Simulation summary

According to r2SCAN+rVV10, GeH4 adsorbed on the clean In0.5Ga0.5As(110) surface (coverage 0.69 × 10¹⁴ cm⁻², molecular state) (remark: the alloy is an ordered stand-in) has a shortest adsorbate–surface H–In distance of 2.32 Å and a largest change in germanium-hydrogen bond length on adsorption of 0.030 Å.